Simulation summary

At the r²SCAN + Boltzmann transport with a constant mean free path level, BaNi2Si2 (Cmcm) (r2SCAN cell and atomic positions, with c > a > b) (remark: this method missed its lab check; the mean Hall coefficient's sign depends on the scattering that is assumed; the bands' parts of the mean Hall coefficient nearly cancel, so unequal scattering could change even its sign) shows an ordinary Hall coefficient R0 at 295 K in a weak field parallel to a (negative for electron-like carriers) of -0.582 ×10⁻¹⁰ m³/C, a weak-field ordinary Hall coefficient at 295 K with the magnetic field along the b axis of 4.74 ×10⁻¹⁰ m³/C, a low-field ordinary Hall coefficient RH at 295 K for B ∥ c of -6.39 ×10⁻¹⁰ m³/C and a low-field ordinary Hall constant at 295 K, averaged over field directions (positive if hole-like) of -0.743 ×10⁻¹⁰ m³/C. At the r²SCAN + a Boltzmann size-effect model level, B19 AuCd (Pmma) ((011) top surface, current in that plane and perpendicular to [100], single crystal with fully diffuse surfaces) (remark: not checked against measurements; its bulk resistivity comes from a calculation that missed its lab check) shows a thin-film resistivity at 295 K and 5 nm thickness of 15.4 μΩ·cm, a thin-film resistivity at 295 K and 10 nm thickness of 11.9 μΩ·cm and a thin-film resistivity at 295 K and 20 nm thickness of 10.1 μΩ·cm. According to r²SCAN with spin–orbit coupling, Nb2InC MAX phase (geometry optimized at the r²SCAN level) has a ρ₀λ product along a (constant mean free path approximation) of 12.9 ×10⁻¹⁶ Ω m², a product of bulk resistivity and electron mean free path for current along c, with constant mean free path of 22.5 ×10⁻¹⁶ Ω m² and a ρλ product (constant mean free path, from the direction-averaged conductivity) of 15.0 ×10⁻¹⁶ Ω m². According to transition-state theory on rev-vdW-DF2//r²SCAN+rVV10, the etch step (*O)2Si(OH)2 + H2O(g) + H2O(g) → (*O)Si(OH)3 + *OH + H2O(g) (H2O breaking the Si-O back bond, with a second H2O as the proton's relay; once the site has reacted with 1 H2O) on amorphous SiO2 surface with a coverage of 4.1 OH/nm² (at the silicon atom originally bound to oxygen at 1.62, 1.63, 1.63 and 1.64 Å, with the 1.63 Å bond being cleaved, 1.45 nm² slab model) (remark: r2SCAN+rVV10 missed its lab check on barriers; a higher saddle may lie on the way; one patch of a glass that a learned potential made; one site of one small amorphous model; the surface is metastable, as it has a lower form) has a log₁₀ of the surface reaction rate constant k (s⁻¹) from the adsorbed state at 25 °C of -7.9, a log₁₀ of the surface reaction rate constant k (s⁻¹) from the adsorbed state at 250 °C of 0.0 and a log₁₀ of the surface reaction rate constant k (s⁻¹) from the adsorbed state at 600 °C of 4.2. According to ωB97M-V without VV10//ωB97X-D3(BJ), gaseous TaI (name: tantalum monoiodide) (remark: not checked against measurements; a ground state's spin is unsure) has a mean electronic polarisability at zero frequency of 16.0 Å^3. According to ωB97X-D3(BJ), gaseous Si2H5(NiPr2)⁻ (doublet, anion of: (diisopropylamino)disilane) (remark: the ion is at best metastable) has a max. Si-H bond distance of 1.567 angstrom and a separation between the silicon atoms of 2.423 angstrom. At the r²SCAN with HSE06 band edges level, C-site Hf in 4H-SiC (site 2b, first shell 4 × Si at 1.88 Å on average, in the dopant's best-case growth limit, with Hf at -1.65 eV and C at -0.52 eV versus their elemental reference phases) (remark: not converged with the cell's size; an unsure finite-size correction; not checked against measurements) shows a formation energy E_f of the defect with charge +3 for a Fermi level at the top of the valence band of 6.32 eV. At the ωB97X-D3(BJ) level, gaseous ZrF4(C2H4)⁺ (doublet, in loosely held pieces, cation of: (ethylene)tetrafluorozirconium) shows a minimum interatomic separation between Zr and F of 1.876 angstrom and a minimum interatomic separation between Zr and C of 4.070 angstrom. At the r²SCAN molecular dynamics level, one impact of a neutral 35 eV Ar atom on Si(100)-(2×1), with one F on each dimer atom (incident along the normal, on a line that passes 1.31 Å from Si 2.5 Å below the top and 0.63 Å from Si 3.9 Å below the top, slab at 0 K, depths below the host's highest atom, negative above it) (remark: one trajectory, not a mean) shows a rise in potential energy 570.8 fs into the simulation of 11.15 eV. According to HSE06+rVV10 on r²SCAN+rVV10 geometries, single Ir atom on freestanding 1H-phase MoTe2 monolayer with two Te vacancies on opposite faces at nearest sites (adatom at its adsorption site, supercell with 61 sheet atoms) has a highest occupied level relative to vacuum on the atom side of -5.27 eV and a LUMO energy relative to the vacuum level on the atom's side of -4.24 eV. At the r²SCAN+rVV10 level, pseudomorphic Zn on Cu(111) shows an in-plane biaxial strain relative to the film's own bulk hcp (0001) (positive = tensile) of -3.0 %. According to harmonic transition-state theory on rev-vdW-DF2, the reaction MoCp2* → Mo(cyclo[CCHCHCHCH])(Cp)* + H* on Mo(110) (remark: this method missed its lab check on barriers) has a base-10 logarithm of the forward reaction rate constant in s⁻¹ at 200 °C of 5.5, a base-10 logarithm of the forward reaction rate constant in s⁻¹ at 300 °C of 6.8, a base-10 logarithm of the forward reaction rate constant in s⁻¹ at 400 °C of 7.7 and a log10(k_rev/s⁻¹) at 300 °C, per site at unit coverages of 0.6. At the a mean-field microkinetic model on r²SCAN+rVV10//rev-vdW-DF2 (worse than guessing on published processes) level, thermal ALD of Ru on Ru(0001) from Ru(dmbd)(CO)3, then N2O (doses: 10 Pa for 2 s then 100 Pa for 10 s, with 5 s purges, dmbd: 2,3-dimethylbutadiene) (remark: this model missed its lab check; the model has no sink for the precursor's carbon, so any that stays limits growth; self-limited growth, with solid C favoured) shows a net Ru growth per cycle at 300 °C of 0.76 atoms/nm². According to HSE06 ΔSCF on r²SCAN+rVV10 geometries, a surface Hf atom (bonded to 6 O, and to S of the adsorbate; 1.8 Å below the adsorbate-free surface's top heavy atom) beside intact adsorbed H2S on hydroxylated monoclinic HfO2(-111), with 2.3 terminal OH and 2.3 bridging OH per nm² (coverage 0.76 per nm²) (remark: its lab check passed, but had no case like this; less sure for a transition metal in a compound) has a Hf 4f7/2 chemical shift referenced to the substrate's own Hf 4f7/2 line of 0.12 eV. According to ωB97M-V//ωB97X-D3(BJ), the gas-phase dissociative electron attachment e⁻ + SeH(OMe) → SeH⁻ + OCH3 (remark: not checked against measurements) has a thermochemical reaction threshold ΔE(0 K) of -0.01 eV. According to PBEsol on HSE06 geometries, a vacancy of Hf in HfSiO4 (I41/amd) (charge -1, spin 1/2, about C1 symmetry, nucleus: Si with 4 O at 1.61 to 1.69 Å, 1.69 Å from the atom with the most spin) (remark: this charge is never the stable one) has a local spin population from Voronoi analysis of -0.004 electrons. According to HSE06-D3(BJ)//r²SCAN+rVV10, the reaction Al* + 3 F* + NMe3(g) → Al vacancy + AlF3(NMe3)(g) at a top Al atom (originally bonded to 3 O and 3 F) on fluorinated α-Al2O3(0001) with 15.3×10¹⁴ F/cm² (A = 1.37 nm² per surface cell) (remark: not checked against measurements) has a ΔE_rxn per atom removed (overall reaction) of 2.60 eV. According to LAK on r²SCAN geometries, a Ga atom (bonded to 5 O; to 4 O without the defect; 3.47 Å from the defect) at an O vacancy holding one H (charge -1; as H on metal; the missing O was bonded to 1 Ga and 2 Zn; nearest metals Zn at 1.3 Å, Zn at 1.6 Å, Ga at 1.7 Å, In at 3.1 Å and Zn at 3.5 Å) in amorphous InGaZnO4 of low density (5.24 g/cm³) (remark: such values missed their lab check; a learned potential made the glass; metals trap two of the electrons, and in HSE06 such forms are almost never as stable as charge +1) has a ⁷¹Ga quadrupole coupling C_Q (eQV_zz/h) of -19.9 MHz. At the harmonic transition-state theory on rev-vdW-DF2 level, CH3CH2OH* → CH3CHOH* + H* on Ir(111) already carrying 11.6 × 10¹⁴ F adatoms/cm² (lateral cell area: 1.03 nm²) (remark: this method missed its lab check on clean surfaces' barriers) shows a base-10 logarithm of the forward reaction rate constant in s⁻¹ at 200 °C of 6.4, a base-10 logarithm of the forward reaction rate constant in s⁻¹ at 300 °C of 7.6, a base-10 logarithm of the forward reaction rate constant in s⁻¹ at 400 °C of 8.4 and a log10(k_rev/s⁻¹) at 300 °C, per site at unit coverages of 6.4. According to r²SCAN+rVV10, antipolar orthorhombic (Pbca) ZrO2 with Sr on 3.12% of the cation sites and compensating vacancies on 1.56% of the O sites (clamped to the polar phase's (001) plane at +1% biaxial strain, in its own lowest orientation, one quasi-random Zr31SrO63 cell) has a cell volume divided by the number of cation sites of 34.17 Å^3 and an average in-plane stress (positive = tensile, negative = compressive) of 2.4 GPa. According to r2SCAN meta-GGA, copper substituted for aluminum at the coincidence interface of NiAl(110) and oxygen-terminated alpha-quartz SiO2(0001) (substitution at the most open Al site, coverage one solute per 1.74 nm², 15 and 8 surface cells matched, relative rotation 30°, SiO2 strained 2.9% and 0.8%) (remark: not checked against measurements; an idealized interface, with no sites tried inside the SiO2; the partner has distorted) has a ΔE_seg from a substitutional site in bulk NiAl (negative = attractive) of 0.22 eV. At the LAK on r²SCAN geometries level, an In atom (bonded to 6 O; 3.73 Å from the defect) at an O vacancy (charge 0; the missing O was bonded to 2 In and 2 Zn; nearest metals In at 1.8 Å, Zn at 2.0 Å, Zn at 2.1 Å, In at 2.4 Å and Zn at 3.2 Å) in amorphous mixed oxide of indium, gallium and zinc in the atomic proportions 3:1:1 (remark: such values missed their lab check, which had only other elements; a learned potential made the glass) shows a C_Q (e²qQ/h) of ¹¹⁵In of -266 MHz. According to r²SCAN+rVV10, an isolated slab with 8 metal-atom layers built from bulk ferroelectric Pca21 ZrO2 in the (011) orientation (polar c direction, ε∥ = -3% (biaxial), each 36 Å² cell carrying 1 extra OH⁻ on its positive surface and 1 extra H⁺ on its negative surface) (remark: not checked against measurements; it may have no barrier to the lower form; only metastable) has a cation-plane spacing d(7–8), numbered inwards from the face at the positive end of the polarisation of 1.612 angstrom. According to PBEsol ΔSCF on r²SCAN+rVV10 geometries, a surface Ni atom (bonded to 4 Si, and to O of the adsorbate; 0.1 Å above the adsorbate-free surface's top heavy atom) beside intact adsorbed EtCOOH on clean NiSi(010) surface (indexed in Pnma with b as the shortest axis) (0.89 nm⁻² coverage) (remark: its lab check passed, but had no case like this; the thin slab distorts; the surface is metastable, as it has a lower form; at best metastable, as a reacted form is lower; a bond of the surface opens) has a Ni 2p3/2 chemical shift referenced to the substrate's own Ni 2p3/2 line of -0.89 eV. According to PBE0-D3(BJ) on r²SCAN+rVV10 geometries, the reaction B-O + HCl → B-Cl + H-O of one molecule with one B-O bond in borophosphosilicate glass with three B and two P to 14 Si (modelled as Si28B6P4O75) (at one 1.35 Å bond picked for a low product, with the attacked B bonded to 3 O, and the leaving O to 1 B and 1 Si at an angle of 134° to the bond) (remark: the glass is a bond-switching model; the attacked bond doesn't fully break) has a calculated Eg (Γ point, TS) of 6.96 eV and a calculated Γ-point electronic gap of the cell in the reaction's final state of 7.55 eV. At the r²SCAN+rVV10 level, the reaction H* + H* → H2(g) (recombinative desorption) at an adatom and the nearest rest atom (N-H and Al-H) on H-covered AlN(0001)-2×2 with N adatoms (lateral cell size 1.00 nm²) (remark: its k-points omit Γ, so the gap may be too wide) shows a position of the slab's highest filled level on the vacuum scale prior to the reaction step of -6.34 eV, a vacuum-aligned lowest empty level of the slab before the surface reaction of -1.99 eV and a top of the slab's occupied states referenced to vacuum after the step once any gaseous product has left of -4.95 eV. At the ωB97M-V//ωB97X-D3(BJ) level, the gas-phase dissociative ionization e⁻ + dmap → (CH3)2NCH2C(O)CH3⁺ + H + 2 e⁻ (parent molecule: 1-dimethylamino-2-propoxyl radical) (remark: not checked against measurements) shows a thermochemical reaction threshold ΔE(0 K) of 8.24 eV. At the r²SCAN on r²SCAN+rVV10 geometries level, an isolated slab with 6 metal-atom layers built from bulk ferroelectric Pca21 HfO2 in the (001) orientation (polar axis along c, 1×2 supercell (52 Å²) with 2 OH⁻ adsorbed on the positive surface and 2 H⁺ on the negative surface, 2 La substituting for Hf and 1 oxygen vacancy, dopants in the outermost cation layer of the positive polar surface) (remark: not checked against measurements) shows a solution energy (hexagonal La2O3 consumed, monoclinic HfO2 formed) of -0.837 eV per La. At the r²SCAN+rVV10//rev-vdW-DF2 level, the reaction Ta(CH3)3Cl2* + H* → Ta(CH3)3Cl* + HCl* on Al-terminated Al3Ta(110) (remark: the same calculation in rev-vdW-DF2 missed its lab check; an adsorbed state has a lower form, perhaps behind a barrier; only an estimate, as no saddle converged) shows a reaction barrier referenced to the separately adsorbed reactants of 0.65 eV. According to r²SCAN+rVV10, the reaction N-H* + SiMe2(NMe2)2 → N-SiMe2(NMe2)* + HNMe2 (first ligand exchange) on β-Si3N4 (0001) surface with NH2 and NH densities of 6.0 and 6.0 nm⁻², respectively (lateral cell area of 1.50 nm²) (remark: this method missed its lab check on barriers) has an activation barrier from the adsorbed state of 1.72 eV, a saddle-point energy relative to the separated reactants of 1.12 eV, a reverse barrier height with respect to the products in their adsorbed state of 1.85 eV and an overall kinetic barrier for reaction and desorption (largest cumulative climb between any state and a later one) of 1.72 eV. At the LAK on r²SCAN geometries level, an O atom (bonded to 1 Ga and 2 Zn; 3.19 Å from the defect) at an O vacancy (charge +2; the missing O was bonded to 1 Ga and 2 Zn; nearest metals Zn at 2.5 Å, Zn at 2.5 Å, Ga at 2.9 Å, Ga at 3.1 Å and Ga at 3.4 Å) in amorphous Ga-Zn oxide (Ga:Zn = 1:2) (remark: such values missed their lab check; a learned potential made the glass; includes a lasting rearrangement of the glass) shows a ¹⁷O quadrupole coupling constant (C_Q) of 4.39 MHz. According to rev-vdW-DF2, acac ligand detachment from Rh(acac)3* to give Rh(acac)2* + acac* on Rh(111) with O preadsorbed at 5.1 × 10¹⁴ atoms/cm² (1.57 nm² cell, acac: acetylacetonate) (remark: this method missed its lab check on clean surfaces' barriers; any barrier to entering the layer is left out; DFT didn't follow the whole path) has a transition-state energy referenced to the vapor-phase reactant of -0.47 eV.